Relaxed structures from a DFT study of these cases:
- a 2-atom Ti cluster on β-Si3N4(10-10) with 4.5 NH2 and 4.5 NH per nm²
- a single Ti adatom on β-Si3N4(10-10) with 4.5 NH2 and 4.5 NH per nm²
- a 3-atom Ti cluster on β-Si3N4(10-10) with 4.5 NH2 and 4.5 NH per nm²
- a 4-atom Ti cluster on β-Si3N4(10-10) with 4.5 NH2 and 4.5 NH per nm²
- a 5-atom Ti cluster on β-Si3N4(10-10) with 4.5 NH2 and 4.5 NH per nm²
- a 6-atom Ti cluster on β-Si3N4(10-10) with 4.5 NH2 and 4.5 NH per nm²

They can include metastable forms and reference structures, such as a clean host or a free molecule. Learned potentials proposed many of the starting structures, and made any amorphous part.

A slab (H30N54Si36Ti2, net moment 2 μB), relaxed in r2SCAN+rVV10 with the first 48 atoms held:
122
Lattice="11.5584 0 0 -1.5723 11.451 0 0 0 27.6" pbc="T T F"
H 10.956 0.417 2
H 8.768 2.326 2
H 6.58 4.234 2
H 4.391 6.142 2
H 2.203 8.051 2
H 0.014 9.96 2
H 4.838 0.961 3.159
H 2.649 2.87 3.159
H 0.461 4.778 3.159
H 9.831 6.686 3.159
H 7.642 8.595 3.159
H 5.454 10.504 3.159
Si 10.872 0.317 3.477
Si 8.683 2.225 3.477
Si 6.495 4.134 3.477
Si 4.306 6.042 3.477
Si 2.118 7.951 3.477
Si -0.071 9.859 3.477
N 5.232 0.477 3.956
N 9.247 0.663 3.975
N 3.044 2.386 3.956
N 7.058 2.571 3.975
N 0.855 4.294 3.956
N 4.87 4.48 3.975
N 10.225 6.203 3.956
N 2.681 6.388 3.975
N 8.037 8.111 3.956
N 0.493 8.297 3.975
N 5.848 10.02 3.956
N 9.863 10.205 3.975
N 0.355 1.511 4.179
N 9.725 3.42 4.179
N 7.536 5.328 4.179
N 5.348 7.237 4.179
N 3.159 9.145 4.179
N 0.971 11.054 4.179
Si 1.998 1.186 4.629
Si -0.19 3.095 4.629
Si 9.18 5.004 4.629
Si 6.991 6.912 4.629
Si 4.803 8.82 4.629
Si 2.614 10.729 4.629
Si 6.138 1.516 4.997
Si 3.95 3.425 4.997
Si 1.761 5.333 4.997
Si -0.427 7.242 4.997
Si 8.943 9.15 4.997
Si 6.754 11.059 4.997
N 7.25 0.594 5.948
N 5.061 2.506 5.947
N 2.874 4.413 5.942
N 0.691 6.325 5.92
N 10.055 8.232 5.934
N 7.872 10.139 5.952
N 2.118 1.266 6.36
N -0.059 3.204 6.36
N 9.33 5.136 6.367
N 7.11 7.007 6.363
N 4.902 8.896 6.362
N 2.719 10.797 6.364
Si 3.247 0.359 7.32
Si 1.06 2.275 7.309
Si 10.432 4.195 7.325
Si 8.244 6.095 7.328
Si 6.04 7.993 7.318
Si 3.853 9.898 7.325
Si 0.852 6.463 7.616
Si 10.176 8.402 7.638
Si 7.384 0.749 7.676
Si 5.202 2.659 7.674
Si 3.023 4.556 7.663
Si 7.997 10.294 7.679
N 6.838 2.33 8.137
N 4.652 4.242 8.146
N 2.474 6.148 8.095
N 0.268 8.043 8.058
N 9.023 0.418 8.15
N 9.647 9.967 8.15
N 4.149 1.45 8.287
N 1.959 3.366 8.285
N -0.196 5.285 8.321
N 9.191 7.164 8.326
N 6.979 9.059 8.284
N 4.77 10.981 8.285
N 0.171 1.247 8.381
N 9.54 3.152 8.368
N 7.349 5.066 8.385
N 5.159 6.985 8.423
N 2.972 8.877 8.444
N 0.793 10.779 8.42
Si 10.097 1.582 8.868
Si 7.914 3.487 8.871
Si 5.726 5.396 8.884
Si 3.518 7.279 8.876
Si 1.324 9.188 8.853
Si -0.847 11.133 8.873
H 0.207 4.786 9.121
H 4.302 1.163 9.243
H 2.124 3.069 9.237
H 8.74 7.363 9.225
H 6.868 8.983 9.286
H 4.813 10.783 9.274
Ti -0.584 6.881 10.135
N 3.343 6.922 10.542
N 0.963 8.742 10.505
N 10.048 1.312 10.567
N 7.85 3.169 10.557
N 5.707 5.122 10.58
N -0.886 10.892 10.582
H 9.131 1.542 10.942
H 6.931 3.343 10.948
H 2.467 6.545 10.89
H 0.244 9.363 10.902
H 4.831 5.362 11.025
H 9.746 11.042 10.974
H 1.327 0.04 11.091
H 10.725 1.861 11.088
H 8.524 3.72 11.092
H 6.478 5.537 11.092
H 1.719 8.635 11.165
H 3.85 7.418 11.259
Ti 10.43 5.991 11.8

A slab (H30N54Si36Ti2, net moment 2 μB), relaxed in r2SCAN+rVV10 with the first 48 atoms held:
122
Lattice="11.5584 0 0 -1.5723 11.451 0 0 0 27.6" pbc="T T F"
H 10.956 0.417 2
H 8.768 2.326 2
H 6.58 4.234 2
H 4.391 6.142 2
H 2.203 8.051 2
H 0.014 9.96 2
H 4.838 0.961 3.159
H 2.649 2.87 3.159
H 0.461 4.778 3.159
H 9.831 6.686 3.159
H 7.642 8.595 3.159
H 5.454 10.504 3.159
Si 10.872 0.317 3.477
Si 8.683 2.225 3.477
Si 6.495 4.134 3.477
Si 4.306 6.042 3.477
Si 2.118 7.951 3.477
Si -0.071 9.859 3.477
N 5.232 0.477 3.956
N 9.247 0.663 3.975
N 3.044 2.386 3.956
N 7.058 2.571 3.975
N 0.855 4.294 3.956
N 4.87 4.48 3.975
N 10.225 6.203 3.956
N 2.681 6.388 3.975
N 8.037 8.111 3.956
N 0.493 8.297 3.975
N 5.848 10.02 3.956
N 9.863 10.205 3.975
N 0.355 1.511 4.179
N 9.725 3.42 4.179
N 7.536 5.328 4.179
N 5.348 7.237 4.179
N 3.159 9.145 4.179
N 0.971 11.054 4.179
Si 1.998 1.186 4.629
Si -0.19 3.095 4.629
Si 9.18 5.004 4.629
Si 6.991 6.912 4.629
Si 4.803 8.82 4.629
Si 2.614 10.729 4.629
Si 6.138 1.516 4.997
Si 3.95 3.425 4.997
Si 1.761 5.333 4.997
Si -0.427 7.242 4.997
Si 8.943 9.15 4.997
Si 6.754 11.059 4.997
N 7.255 0.605 5.94
N 5.07 2.507 5.946
N 2.872 4.409 5.95
N 0.684 6.319 5.947
N 10.053 8.232 5.945
N 7.866 10.14 5.944
N 2.104 1.27 6.354
N -0.084 3.169 6.354
N 9.294 5.08 6.355
N 7.114 6.994 6.357
N 4.933 8.918 6.361
N 2.758 10.848 6.366
Si 3.216 0.342 7.301
Si 1.034 2.253 7.311
Si 10.409 4.157 7.31
Si 8.227 6.064 7.312
Si 6.041 7.97 7.309
Si 3.844 9.884 7.306
Si 7.391 0.739 7.656
Si 5.182 2.659 7.667
Si 2.995 4.551 7.678
Si 0.804 6.45 7.676
Si 10.173 8.363 7.673
Si 8 10.275 7.667
N 9.01 0.399 8.13
N 0.245 8.025 8.139
N 9.623 9.942 8.15
N 6.803 2.285 8.16
N 4.631 4.219 8.151
N 2.438 6.121 8.158
N 4.156 1.406 8.31
N 1.972 3.313 8.282
N -0.243 5.238 8.286
N 9.111 7.162 8.294
N 6.921 9.08 8.306
N 0.154 1.223 8.385
N 9.523 3.126 8.385
N 7.34 5.024 8.378
N 5.146 6.938 8.361
N 2.951 8.852 8.356
N 0.766 10.755 8.359
N 4.795 10.939 8.351
H 5.451 10.296 8.821
Si 10.084 1.549 8.871
Si 7.893 3.452 8.872
Si 5.716 5.373 8.881
Si 3.523 7.279 8.865
Si 1.32 9.175 8.86
Si -0.856 11.097 8.875
H 3.619 1.743 9.126
H 9.35 6.812 9.211
H 7.248 8.664 9.169
H 1.884 3.221 9.286
H -0.121 4.975 9.253
Ti 5.197 0.391 10.092
N 7.835 3.136 10.545
N 1.285 8.88 10.55
N 10.038 1.226 10.557
N 5.681 5.14 10.567
N 3.493 7.035 10.564
N -0.856 10.822 10.565
H 0.364 9.059 10.94
H 9.125 1.384 10.969
H 6.918 2.988 10.955
H 4.821 5.391 11.036
H 2.592 7.297 10.956
H 9.825 11.049 11.019
H 10.74 1.693 11.118
H 6.49 5.387 11.114
H 4.207 7.55 11.069
H 1.949 9.468 11.065
H -0.079 11.248 11.064
H 8.441 3.639 11.178
Ti 4.745 0.889 11.909

A slab (H30N54Si36Ti2, net moment 2 μB), relaxed in r2SCAN+rVV10 with the first 48 atoms held:
122
Lattice="11.5584 0 0 -1.5723 11.451 0 0 0 27.6" pbc="T T F"
H 10.956 0.417 2
H 8.768 2.326 2
H 6.58 4.234 2
H 4.391 6.142 2
H 2.203 8.051 2
H 0.014 9.96 2
H 4.838 0.961 3.159
H 2.649 2.87 3.159
H 0.461 4.778 3.159
H 9.831 6.686 3.159
H 7.642 8.595 3.159
H 5.454 10.504 3.159
Si 10.872 0.317 3.477
Si 8.683 2.225 3.477
Si 6.495 4.134 3.477
Si 4.306 6.042 3.477
Si 2.118 7.951 3.477
Si -0.071 9.859 3.477
N 5.232 0.477 3.956
N 9.247 0.663 3.975
N 3.044 2.386 3.956
N 7.058 2.571 3.975
N 0.855 4.294 3.956
N 4.87 4.48 3.975
N 10.225 6.203 3.956
N 2.681 6.388 3.975
N 8.037 8.111 3.956
N 0.493 8.297 3.975
N 5.848 10.02 3.956
N 9.863 10.205 3.975
N 0.355 1.511 4.179
N 9.725 3.42 4.179
N 7.536 5.328 4.179
N 5.348 7.237 4.179
N 3.159 9.145 4.179
N 0.971 11.054 4.179
Si 1.998 1.186 4.629
Si -0.19 3.095 4.629
Si 9.18 5.004 4.629
Si 6.991 6.912 4.629
Si 4.803 8.82 4.629
Si 2.614 10.729 4.629
Si 6.138 1.516 4.997
Si 3.95 3.425 4.997
Si 1.761 5.333 4.997
Si -0.427 7.242 4.997
Si 8.943 9.15 4.997
Si 6.754 11.059 4.997
N 7.25 0.598 5.949
N 5.063 2.508 5.948
N 2.872 4.409 5.939
N 0.69 6.325 5.929
N 10.072 8.237 5.943
N 7.855 10.132 5.938
N 2.112 1.268 6.362
N -0.063 3.191 6.368
N 9.326 5.127 6.37
N 7.098 6.998 6.358
N 4.913 8.902 6.355
N 2.723 10.809 6.36
Si 3.24 0.358 7.315
Si 1.054 2.262 7.321
Si 10.425 4.184 7.323
Si 8.229 6.09 7.313
Si 6.038 7.994 7.316
Si 3.854 9.895 7.309
Si 0.856 6.461 7.634
Si 7.377 0.745 7.677
Si 5.198 2.651 7.676
Si 3.022 4.547 7.658
Si 10.187 8.415 7.668
Si 7.984 10.295 7.655
N 9.017 0.418 8.145
N 4.647 4.231 8.146
N 2.475 6.127 8.09
N 0.286 8.024 8.131
N 9.633 9.996 8.061
N 6.831 2.324 8.153
N 4.137 1.447 8.294
N 1.951 3.36 8.302
N -0.2 5.265 8.34
N 9.155 7.178 8.298
N 6.968 9.066 8.279
N 4.757 10.98 8.286
N 0.178 1.242 8.423
N 9.537 3.147 8.379
N 7.343 5.061 8.38
N 5.156 6.977 8.411
N 2.963 8.855 8.377
N 0.772 10.779 8.402
Si 10.091 1.572 8.874
Si 7.908 3.485 8.874
Si 5.716 5.391 8.877
Si 3.513 7.277 8.851
Si 1.34 9.214 8.866
Si -0.871 11.094 8.851
H 0.35 4.683 8.975
H 4.362 1.105 9.218
H 2.246 2.968 9.186
H 8.661 7.499 9.15
H 6.939 8.941 9.284
H 4.884 10.709 9.251
Ti -0.916 6.874 10.029
N 3.315 6.961 10.524
N 10.042 1.291 10.572
N 7.873 3.212 10.57
N 5.681 5.112 10.572
N 1.304 9.25 10.628
N -1.035 10.692 10.555
H 9.574 10.946 10.842
H 2.419 6.625 10.877
H 9.13 1.497 10.968
H 6.965 3.418 10.973
H 4.778 5.283 10.996
H 1.991 8.608 11.012
H 1.527 10.188 10.977
H 10.729 1.814 11.104
H 8.57 3.738 11.091
H 6.394 5.604 11.101
H 3.888 7.379 11.242
H -0.428 11.235 11.169
Ti -0.669 8.434 11.336

A slab (H30N54Si36Ti2, net moment 2 μB), relaxed in r2SCAN+rVV10 with the first 48 atoms held:
122
Lattice="11.5584 0 0 -1.5723 11.451 0 0 0 27.6" pbc="T T F"
H 10.956 0.417 2
H 8.768 2.326 2
H 6.58 4.234 2
H 4.391 6.142 2
H 2.203 8.051 2
H 0.014 9.96 2
H 4.838 0.961 3.159
H 2.649 2.87 3.159
H 0.461 4.778 3.159
H 9.831 6.686 3.159
H 7.642 8.595 3.159
H 5.454 10.504 3.159
Si 10.872 0.317 3.477
Si 8.683 2.225 3.477
Si 6.495 4.134 3.477
Si 4.306 6.042 3.477
Si 2.118 7.951 3.477
Si -0.071 9.859 3.477
N 5.232 0.477 3.956
N 9.247 0.663 3.975
N 3.044 2.386 3.956
N 7.058 2.571 3.975
N 0.855 4.294 3.956
N 4.87 4.48 3.975
N 10.225 6.203 3.956
N 2.681 6.388 3.975
N 8.037 8.111 3.956
N 0.493 8.297 3.975
N 5.848 10.02 3.956
N 9.863 10.205 3.975
N 0.355 1.511 4.179
N 9.725 3.42 4.179
N 7.536 5.328 4.179
N 5.348 7.237 4.179
N 3.159 9.145 4.179
N 0.971 11.054 4.179
Si 1.998 1.186 4.629
Si -0.19 3.095 4.629
Si 9.18 5.004 4.629
Si 6.991 6.912 4.629
Si 4.803 8.82 4.629
Si 2.614 10.729 4.629
Si 6.138 1.516 4.997
Si 3.95 3.425 4.997
Si 1.761 5.333 4.997
Si -0.427 7.242 4.997
Si 8.943 9.15 4.997
Si 6.754 11.059 4.997
N 7.255 0.599 5.93
N 5.079 2.512 5.943
N 2.862 4.406 5.938
N 0.685 6.324 5.949
N 10.056 8.233 5.947
N 7.865 10.134 5.939
N 2.104 1.271 6.359
N -0.079 3.176 6.356
N 9.29 5.085 6.36
N 7.106 6.994 6.363
N 4.93 8.915 6.369
N 2.76 10.851 6.37
Si 3.237 0.365 7.313
Si 1.046 2.268 7.316
Si 10.421 4.17 7.309
Si 8.234 6.084 7.315
Si 6.048 7.988 7.322
Si 3.86 9.909 7.324
Si 7.421 0.735 7.635
Si 5.194 2.689 7.668
Si 2.991 4.569 7.655
Si 0.812 6.471 7.677
Si 10.192 8.377 7.675
Si 8.015 10.272 7.657
N 9.041 0.401 8.09
N 6.852 2.298 8.132
N 4.64 4.27 8.062
N 2.452 6.144 8.145
N 9.641 9.957 8.143
N 0.266 8.051 8.151
N 4.162 1.453 8.297
N 1.974 3.342 8.28
N -0.236 5.256 8.287
N 9.132 7.173 8.294
N 6.945 9.086 8.301
N 4.792 10.991 8.341
N 0.164 1.251 8.414
N 9.53 3.13 8.377
N 7.338 5.054 8.402
N 5.172 6.968 8.425
N 2.972 8.873 8.381
N 0.779 10.788 8.383
Si 10.079 1.551 8.852
Si 7.907 3.489 8.865
Si 5.695 5.369 8.852
Si 3.525 7.297 8.874
Si 1.343 9.211 8.875
Si -0.849 11.116 8.877
H 5.338 10.413 8.982
H 3.673 1.771 9.155
H -0.084 4.966 9.243
H 9.365 6.826 9.214
H 7.236 8.697 9.189
H 1.966 3.199 9.284
Ti 5.644 1.151 10.035
N 9.879 1.236 10.524
N 7.869 3.523 10.626
N 5.529 4.963 10.555
N 3.475 7.013 10.572
N 1.307 8.936 10.571
N -0.889 10.833 10.572
H 4.579 5.218 10.84
H 8.981 0.904 10.876
H 8.557 2.881 11.009
H 8.09 4.46 10.975
H 2.561 7.214 10.967
H 0.399 9.146 10.973
H 9.762 10.994 10.99
H 4.159 7.538 11.106
H 2.007 9.457 11.093
H -0.184 11.33 11.107
H 10.452 1.653 11.243
H 6.135 5.505 11.169
Ti 5.894 2.7 11.331

A slab (H30N54Si36Ti2, net moment 6 μB), relaxed in r2SCAN+rVV10 with the first 48 atoms held:
122
Lattice="11.5584 0 0 -1.5723 11.451 0 0 0 27.6" pbc="T T F"
H 10.956 0.417 2
H 8.768 2.326 2
H 6.58 4.234 2
H 4.391 6.142 2
H 2.203 8.051 2
H 0.014 9.96 2
H 4.838 0.961 3.159
H 2.649 2.87 3.159
H 0.461 4.778 3.159
H 9.831 6.686 3.159
H 7.642 8.595 3.159
H 5.454 10.504 3.159
Si 10.872 0.317 3.477
Si 8.683 2.225 3.477
Si 6.495 4.134 3.477
Si 4.306 6.042 3.477
Si 2.118 7.951 3.477
Si -0.071 9.859 3.477
N 5.232 0.477 3.956
N 9.247 0.663 3.975
N 3.044 2.386 3.956
N 7.058 2.571 3.975
N 0.855 4.294 3.956
N 4.87 4.48 3.975
N 10.225 6.203 3.956
N 2.681 6.388 3.975
N 8.037 8.111 3.956
N 0.493 8.297 3.975
N 5.848 10.02 3.956
N 9.863 10.205 3.975
N 0.355 1.511 4.179
N 9.725 3.42 4.179
N 7.536 5.328 4.179
N 5.348 7.237 4.179
N 3.159 9.145 4.179
N 0.971 11.054 4.179
Si 1.998 1.186 4.629
Si -0.19 3.095 4.629
Si 9.18 5.004 4.629
Si 6.991 6.912 4.629
Si 4.803 8.82 4.629
Si 2.614 10.729 4.629
Si 6.138 1.516 4.997
Si 3.95 3.425 4.997
Si 1.761 5.333 4.997
Si -0.427 7.242 4.997
Si 8.943 9.15 4.997
Si 6.754 11.059 4.997
N 7.247 0.592 5.947
N 5.067 2.514 5.938
N 2.888 4.42 5.944
N 10.055 8.225 5.95
N 0.69 6.318 5.95
N 7.864 10.136 5.952
N 2.139 1.317 6.365
N -0.074 3.202 6.362
N 9.279 5.091 6.355
N 7.09 6.988 6.352
N 4.906 8.894 6.353
N 2.734 10.825 6.354
Si 3.212 0.33 7.297
Si 1.026 2.251 7.306
Si 10.393 4.17 7.312
Si 8.205 6.068 7.309
Si 6.018 7.964 7.309
Si 3.838 9.876 7.307
Si 5.199 2.63 7.65
Si 7.371 0.713 7.676
Si 2.997 4.579 7.66
Si 0.812 6.463 7.681
Si 10.166 8.355 7.682
Si 7.975 10.262 7.685
N 6.81 2.291 8.125
N 8.994 0.39 8.171
N 4.598 4.165 8.186
N 2.448 6.128 8.158
N 0.239 8.019 8.165
N 9.604 9.924 8.163
N 0.126 1.209 8.334
N 4.133 1.414 8.326
N 1.941 3.344 8.349
N -0.201 5.204 8.305
N 9.141 7.12 8.287
N 2.933 8.848 8.347
N 6.92 9.051 8.282
N 0.741 10.749 8.329
N 4.716 10.98 8.295
N 9.499 3.139 8.374
N 7.314 5.033 8.381
N 5.132 6.916 8.362
H 4.706 0.817 8.934
Si 10.072 1.562 8.871
Si 7.867 3.451 8.859
H 1.215 3.866 8.858
Si 5.684 5.36 8.877
Si 3.523 7.312 8.907
Si 1.319 9.19 8.862
Si -0.875 11.092 8.859
H -0.609 5.412 9.208
H 8.896 7.169 9.265
H 6.845 8.938 9.284
H 4.869 10.684 9.251
Ti 3.172 2.488 10.043
N 7.77 3.099 10.531
N 10.101 1.325 10.567
N 5.536 5.168 10.564
N 3.575 7.299 10.6
N 1.3 8.966 10.558
N -0.894 10.827 10.551
H 6.856 2.869 10.911
H 5.016 4.37 10.94
H 9.241 1.591 11.031
H 10.9 1.723 11.049
H 4.145 6.569 11.008
H 0.402 9.208 10.967
H 9.756 11.006 10.966
H 2.708 7.462 11.091
H 2.018 9.487 11.053
H -0.199 11.378 11.057
H 8.29 3.658 11.194
H 6.296 5.42 11.177
Ti 4.092 1.596 12.27

A slab (H30N54Si36Ti2), relaxed in r2SCAN+rVV10 with the first 48 atoms held:
122
Lattice="11.5584 0 0 -1.5723 11.451 0 0 0 27.6" pbc="T T F"
H 10.956 0.417 2
H 8.768 2.326 2
H 6.58 4.234 2
H 4.391 6.142 2
H 2.203 8.051 2
H 0.014 9.96 2
H 4.838 0.961 3.159
H 2.649 2.87 3.159
H 0.461 4.778 3.159
H 9.831 6.686 3.159
H 7.642 8.595 3.159
H 5.454 10.504 3.159
Si 10.872 0.317 3.477
Si 8.683 2.225 3.477
Si 6.495 4.134 3.477
Si 4.306 6.042 3.477
Si 2.118 7.951 3.477
Si -0.071 9.859 3.477
N 5.232 0.477 3.956
N 9.247 0.663 3.975
N 3.044 2.386 3.956
N 7.058 2.571 3.975
N 0.855 4.294 3.956
N 4.87 4.48 3.975
N 10.225 6.203 3.956
N 2.681 6.388 3.975
N 8.037 8.111 3.956
N 0.493 8.297 3.975
N 5.848 10.02 3.956
N 9.863 10.205 3.975
N 0.355 1.511 4.179
N 9.725 3.42 4.179
N 7.536 5.328 4.179
N 5.348 7.237 4.179
N 3.159 9.145 4.179
N 0.971 11.054 4.179
Si 1.998 1.186 4.629
Si -0.19 3.095 4.629
Si 9.18 5.004 4.629
Si 6.991 6.912 4.629
Si 4.803 8.82 4.629
Si 2.614 10.729 4.629
Si 6.138 1.516 4.997
Si 3.95 3.425 4.997
Si 1.761 5.333 4.997
Si -0.427 7.242 4.997
Si 8.943 9.15 4.997
Si 6.754 11.059 4.997
N 7.245 0.59 5.945
N 0.693 6.307 5.921
N 10.078 8.249 5.902
N 7.85 10.132 5.917
N 5.059 2.497 5.953
N 2.877 4.411 5.95
N 2.077 1.244 6.378
N -0.073 3.199 6.377
N 9.33 5.152 6.373
N 7.143 7.058 6.368
N 4.908 8.928 6.368
N 2.68 10.797 6.373
Si 3.207 0.344 7.343
Si 1.033 2.263 7.333
Si 10.421 4.219 7.328
Si 6.061 8.018 7.313
Si 3.833 9.906 7.321
Si 8.288 6.172 7.369
Si 0.878 6.449 7.617
Si 10.206 8.39 7.616
Si 7.983 10.332 7.609
Si 7.373 0.752 7.664
Si 5.199 2.641 7.681
Si 3.036 4.544 7.675
N 0.324 8.028 7.99
N 9.628 10.003 7.974
N 9.019 0.437 8.104
N 2.495 6.128 8.137
N 6.838 2.316 8.159
N 4.664 4.216 8.16
N 4.138 1.43 8.292
N 1.948 3.359 8.302
N 9.201 7.234 8.337
N 7.004 9.089 8.343
N 4.782 10.968 8.282
N 9.523 3.184 8.389
N 7.333 5.091 8.351
N -0.199 5.298 8.362
N 5.146 6.998 8.364
N 2.943 8.906 8.438
N 0.142 1.258 8.454
N 0.744 10.785 8.501
Si 10.041 1.609 8.864
Si 7.876 3.536 8.856
Si 5.708 5.434 8.86
Si 3.522 7.326 8.865
Si 1.28 9.178 8.858
Si -0.926 11.098 8.867
H 0.327 4.715 9.009
H 6.423 9.464 9.095
H 2.174 3.016 9.227
H 4.175 1.243 9.285
H 4.611 10.956 9.28
Ti -0.854 7.179 9.934
Ti 8.831 8.753 9.883
N 0.923 8.655 10.496
N -1.407 10.696 10.499
N 9.835 1.381 10.556
N 7.603 3.443 10.552
N 5.458 5.369 10.562
N 3.319 7.235 10.582
H 1.703 8.035 10.799
H 11.188 0.006 10.924
H 9.153 0.71 10.892
H 3.631 6.334 10.94
H 7.689 2.534 10.981
H 5.836 4.51 10.952
H 8.104 4.134 11.104
H 5.908 6.14 11.051
H 3.877 7.937 11.065
H 9.956 2.153 11.194
H 0.825 9.361 11.216
H -0.749 10.325 11.166
H 9.815 8.051 11.309

A slab (H30N54Si36Ti2, net moment 4 μB), relaxed in PBEsol with the first 48 atoms held:
122
Lattice="11.5584 0 0 -1.5723 11.451 0 0 0 27.6" pbc="T T F"
H 10.956 0.417 2
H 8.768 2.326 2
H 6.58 4.234 2
H 4.391 6.142 2
H 2.203 8.051 2
H 0.014 9.96 2
H 4.838 0.961 3.159
H 2.649 2.87 3.159
H 0.461 4.778 3.159
H 9.831 6.686 3.159
H 7.642 8.595 3.159
H 5.454 10.504 3.159
Si 10.872 0.317 3.477
Si 8.683 2.225 3.477
Si 6.495 4.134 3.477
Si 4.306 6.042 3.477
Si 2.118 7.951 3.477
Si -0.071 9.859 3.477
N 5.232 0.477 3.956
N 9.247 0.663 3.975
N 3.044 2.386 3.956
N 7.058 2.571 3.975
N 0.855 4.294 3.956
N 4.87 4.48 3.975
N 10.225 6.203 3.956
N 2.681 6.388 3.975
N 8.037 8.111 3.956
N 0.493 8.297 3.975
N 5.848 10.02 3.956
N 9.863 10.205 3.975
N 0.355 1.511 4.179
N 9.725 3.42 4.179
N 7.536 5.328 4.179
N 5.348 7.237 4.179
N 3.159 9.145 4.179
N 0.971 11.054 4.179
Si 1.998 1.186 4.629
Si -0.19 3.095 4.629
Si 9.18 5.004 4.629
Si 6.991 6.912 4.629
Si 4.803 8.82 4.629
Si 2.614 10.729 4.629
Si 6.138 1.516 4.997
Si 3.95 3.425 4.997
Si 1.761 5.333 4.997
Si -0.427 7.242 4.997
Si 8.943 9.15 4.997
Si 6.754 11.059 4.997
N 2.878 4.414 5.946
N 0.689 6.309 5.907
N 10.055 8.236 5.924
N 7.864 10.136 5.947
N 7.256 0.6 5.958
N 5.069 2.512 5.954
N 2.114 1.265 6.37
N -0.051 3.212 6.381
N 9.35 5.16 6.388
N 7.125 7.029 6.382
N 4.88 8.894 6.375
N 2.708 10.794 6.365
Si 3.227 0.327 7.34
Si 1.065 2.267 7.331
Si 6.026 8.001 7.331
Si 10.46 4.227 7.351
Si 8.274 6.134 7.354
Si 3.797 9.866 7.357
Si 0.888 6.497 7.593
Si 10.231 8.444 7.628
Si 7.369 0.738 7.689
Si 5.2 2.65 7.683
Si 3.031 4.562 7.667
Si 7.992 10.305 7.668
N 0.309 8.053 7.985
N 2.497 6.146 8.096
N 9.637 10.004 8.098
N 9.013 0.42 8.173
N 6.837 2.325 8.177
N 4.658 4.234 8.159
N 4.134 1.45 8.307
N 1.951 3.376 8.337
N 6.996 9.048 8.325
N 4.761 10.96 8.3
N 0.185 1.245 8.437
N 9.557 3.172 8.404
N 7.363 5.087 8.407
N -0.152 5.308 8.384
N 9.206 7.226 8.397
N 5.156 6.992 8.451
N 2.937 8.882 8.503
N 0.793 10.78 8.46
Si 10.103 1.581 8.876
Si 7.918 3.499 8.882
H 0.488 4.67 8.898
Si 5.722 5.405 8.89
Si 3.498 7.309 8.914
H 8.484 7.76 8.917
Si -0.829 11.087 8.88
H 2.365 2.894 9.139
H 4.353 1.105 9.242
Si 1.28 9.19 9.206
H 6.558 9.274 9.219
H 4.62 10.902 9.308
Ti -0.44 7.314 9.912
N 10.01 1.323 10.599
N 7.848 3.232 10.597
N 5.653 5.107 10.6
N 3.382 6.931 10.609
N -0.972 10.945 10.664
H 9.063 1.571 10.928
H 6.917 3.511 10.947
H 4.716 5.364 10.949
H 2.4 7.01 10.937
N 1.837 9.975 10.926
H 9.609 11.221 10.91
H 1.973 10.993 10.966
H 1.173 0.241 11.085
H 10.655 1.936 11.109
H 8.543 3.781 11.111
H 6.341 5.654 11.126
H 3.993 7.465 11.233
Ti -0.045 9.078 11.299
H 2.696 9.523 11.252
